Computed values

GGA-PBEsol gives a (110)-oriented surface of CoMnV2 (P4/mmm, #123) (slab thickness = 6.1 Å) an E_vac − E_F of 4.79 eV.
GGA-PBEsol predicts that a (110)-oriented surface of monoclinic C5Nb6 (slab thickness = 9.0 Å) has an average nearest-neighbour interatomic distance of 2.078 Å, a film thickness (nucleus to nucleus) of 7.957 Å and a smallest interatomic separation of 2.017 Å.
r²SCAN predicts that a C(N) center (site 8 of 8) in ordered Si2.5Ge0.5N4 (Pm, #6) (6.25% C doping) has a cell parameter a of 7.664 Å, a lattice constant b of 2.951 Å, a lattice parameter c of 7.731 Å, an average distance from the impurity site to the 3 nearest atoms of 1.819 Å and an atomic volume change ΔΩ/Ω_0 of 1.362 %.
PBE+D3(BJ) predicts that an ultrathin sheet of alpha-mercuric iodide (P4_2/nmc, #137) (2 layers thick) has a cleavage energy of 0.24 J m⁻².
r²SCAN gives a (100)-oriented surface of CoGeIrSi (P2_1, #4) (slab thickness = 13.8 Å) an E_vac − E_F of 4.60 eV.
WC predicts that a (010)-oriented surface of ordered Mo0.75W0.25Si2 (Immm, #71) (slab thickness = 3.9 Å) (remark: doubtful: it includes the strain energy of another functional's geometry) has an E_surf of 2.56 J m⁻².
rVV10 predicts that NbTe4W (Cm, #8) has a density of states N(E) averaged over approximately E_F ± 0.2 eV of 0.556 states/eV per atom.
GGA-PBE gives a (111)-oriented surface of Pd (palladium) (slab thickness = 11.2 Å) a density of states N(E) averaged over approximately E_F ± 0.2 eV of 2.188 states/eV per atom.
revTPSS gives a B(Si) center in C2HfSi (R3m, #160) (on 1 of 7 sublattice sites) a calculated max. energy gap near E_F of 0.950 eV and a calculated occupied-unoccupied gap of 0.000 eV.
AM05 predicts that a (110) film of AlAs (about 10 Å thick, with Sb for the outermost As) has an EA of 4.44 eV.
GGA-PBEsol gives ordered Zn0.25Cd0.75Te (P-43m, #215) a volume of 32.2 Å^3/atom.
optB88-vdW gives a neutral Ir vacancy in L10 VIr (P4/mmm) (under +0.75% of biaxial strain in the (001) plane, 32-atom cell, Ir-rich) (remark: doubtful: it includes the strain energy of another functional's geometry) an energy of formation of 2.77 eV.
r²SCAN gives a F(B) center (site 2 of 2) in B6Cr2Th (Immm, #71) (16.7% F doping) a cell parameter a of 3.105 Å, a lattice constant b of 6.848 Å, a lattice parameter c of 8.890 Å, an average distance from the impurity site to the 3 nearest atoms of 2.196 Å and an atomic volume change ΔΩ/Ω_0 of 11.31 %.
vdW-DF-cx gives a (111)-oriented surface of fcc titanium (slab thickness = 4.7 Å) an E_vac − E_F of 4.40 eV. As measured, Ti (P63/mmc) has a work function of 4.17 eV (photoelectric).
r²SCAN gives ordered Zn0.5Cd0.5Se (P3m1, #156) a cell parameter a of 4.155 Å and a lattice parameter c of 13.79 Å.
GGA-PBE gives a (001)-oriented surface of rutile-type zirconia (slab thickness = 9.7 Å) (remark: doubtful: it includes the strain energy of another functional's geometry) an E_surf of 1.54 J m⁻². Measurements on ZrO2 (amorphous) find a mean surface energy of 0.7 J/m² (surface enthalpy, derived from calorimetric data).
GGA-PBEsol gives a (11-20)-oriented surface of ordered Cd0.5Hg0.5S0.5Te0.5 (P3m1, #156) (slab thickness = 6.5 Å) an ionization potential (IP) of 5.49 eV.
r²SCAN gives a (101)-oriented surface of As2CaCo2 (I4/mmm, #139) (slab thickness = 3.7 Å) a density of states N(E) averaged over approximately E_F ± 0.2 eV of 0.632 states/eV per atom, a spin polarisation near the Fermi level of -14.06 % and a maximum local spin moment of 1.333 μ_B.
MACE-MPA-0 (machine-learned potential) predicts that CeLaO2Te (I4mm, #107) has a volume of 21.7 Å^3/atom.
GGA-PBE predicts that a (100)-oriented surface of LiP5 (Pna2_1, #33) (slab thickness = 15.8 Å) has an average nearest-neighbour interatomic distance of 2.274 Å, a film thickness (nucleus to nucleus) of 14.49 Å and a smallest interatomic separation of 2.193 Å.
GGA-PBE gives a Mn(Ti) center in CHf2N2Ti (P-3m1, #164) (on 1 of 4 sublattice sites) (remark: doubtful) a cell parameter a of 3.182 Å, a lattice parameter c of 7.660 Å, an average distance from the impurity site to the 6 nearest atoms of 2.202 Å and an atomic volume change ΔΩ/Ω_0 of -1.074 %.
PET-MAD-S 1.6 (machine-learned potential) gives Ag6AsNa3P5Sc3 (P3, #143) a B_0 of 67 GPa.
PET-OMAD-S (machine-learned potential) predicts that ZrSnO4 (P21/c) has a volume of 11.4 Å^3/atom.
GGA-PBEsol predicts that a neutral N vacancy in wurtzite AlN (P63mc) (under -0.5% of biaxial strain in the (0001) plane, 36-atom cell, N-rich) (remark: doubtful) has an energy of formation of 6.11 eV.